Computed values

When the initial uptake of (2,4-dimethylpentadienyl)(ethylcyclopentadienyl)ruthenium with no inhibitor on H-terminated Si(100)-(2×1) (one H per dimer atom) vs. a-SiO₂ (4.1 OH/nm²) (P_prec = 10 Pa) is calculated with transition-state theory on optB88-vdW//r²SCAN+rVV10 (no better than guessing on published processes) (remark: r2SCAN+rVV10 missed its lab check on sticking probabilities; first steps on ideal surfaces, not a film's selectivity; one patch of a glass that a learned potential made; the limits are for a further step that takes 1 s or no time; the slab has a lower form; this approach missed its lab check on selectivity; uptake on SiO2 is rough), the lower bound on log10 of the ratio of the uptake rate on H-terminated Si to that on SiO₂ at 150 °C is -12.7 and the log₁₀ of the H-terminated Si to SiO₂ uptake-rate ratio at 150 °C (upper limit) is -8.4.